gas-phase dissociative electron attachment e⁻ + AlHMe → AlH + CH3⁻ by PBE0-D3(BJ)//ωB97X-D3(BJ) (remark: not checked against measurements) → thermochemical onset at 0 K 2.14 eV
gas-phase dissociative electron attachment e⁻ + SnMe2(OMe) → SnMe2⁻ + OCH3 by CCSD(T)//ωB97X-D3(BJ) (remark: not checked against measurements) → thermochemical onset at 0 K 1.53 eV
gas-phase dissociative ionization e⁻ + SeCl(NHMe) → Se(NHMe)⁺ + Cl + 2 e⁻ by PBE0-D3(BJ)//ωB97X-D3(BJ) (remark: not checked against measurements) → thermochemical onset at 0 K 10.76 eV
gas-phase dissociative electron attachment e⁻ + SiH2(NEtMe) → SiH2 + NEtMe⁻ by CCSD(T)//ωB97X-D3(BJ) (remark: not checked against measurements) → thermochemical onset at 0 K 2.32 eV
electron-induced heterolytic cleavage NF$_2$Cl → NF$_2$⁺ + Cl⁻ in the gas phase by CCSD(T)//ωB97X-D3(BJ) (remark: not checked against measurements) → thermochemical onset at 0 K 9.52 eV
formation of the NH2⁺/RuCl2⁻ ion pair in electron collisions with free RuCl2(NH2) molecules by ωB97M-V//ωB97X-D3(BJ) (remark: not checked against measurements) → thermochemical onset at 0 K 10.54 eV
H⁻ production by DEA to gas-phase SbH$_2$(SiH$_3$) with SbH(SiH$_3$) as the neutral fragment by PBE0-D3(BJ)//ωB97X-D3(BJ) (remark: not checked against measurements) → thermochemical onset at 0 K 2.11 eV
electron-induced dipolar dissociation (DD) of an isolated BaBr molecule into Ba⁺ and Br⁻ by PBE0-D3(BJ)//ωB97X-D3(BJ) (remark: not checked against measurements) → thermochemical onset at 0 K 6.04 eV
electron-induced heterolytic cleavage CoBr$_3$ → CoBr$_2$⁺ + Br⁻ in the gas phase by ωB97M-V//ωB97X-D3(BJ) (remark: not checked against measurements; a ground state's spin is unsure) → thermochemical onset at 0 K 8.25 eV
formation of the AlCl(OSiH3)⁺/Cl⁻ ion pair in electron collisions with free AlCl2(OSiH3) molecules by r2SCAN-D4//ωB97X-D3(BJ) (remark: not checked against measurements) → thermochemical onset at 0 K 8.95 eV
the gas-phase dissociative ionization e⁻ + ZrCl3(OAc) → ZrCl3 + OAc⁺ (rearranged) + 2 e⁻ by r2SCAN-D4//ωB97X-D3(BJ) (remark: not checked against measurements) → thermochemical onset at 0 K 13.03 eV
gas-phase dissociative ionization e⁻ + HfCp2Br → HfCp2⁺ + Br + 2 e⁻ by ωB97M-V//ωB97X-D3(BJ) (remark: not checked against measurements) → thermochemical onset at 0 K 10.03 eV
O⁻ production by DEA to gas-phase PtO(OH)$_2$ with Pt(OH)$_2$ as the neutral fragment by r2SCAN-D4//ωB97X-D3(BJ) (remark: not checked against measurements; a ground state's spin is unsure) → thermochemical onset at 0 K 1.99 eV
gas-phase ion-pair formation e⁻ + Si(CH2Ph)Cl3 → Si(CH2Ph)Cl2⁺ (rearranged) + Cl⁻ + e⁻ by PBE0-D3(BJ)//ωB97X-D3(BJ) (remark: not checked against measurements) → thermochemical onset at 0 K 7.89 eV
gas-phase dissociative ionization e⁻ + InMe3(SMe2) → InMe3⁺ + Me2S + 2 e⁻ by B2GP-PLYP-D3(BJ)//ωB97X-D3(BJ) (remark: not checked against measurements) → thermochemical onset at 0 K 8.56 eV
electron-induced heterolytic cleavage HfH$_4$ → HfH$_3$⁺ + H⁻ in the gas phase by PBE0-D3(BJ)//ωB97X-D3(BJ) (remark: not checked against measurements) → thermochemical onset at 0 K 10.00 eV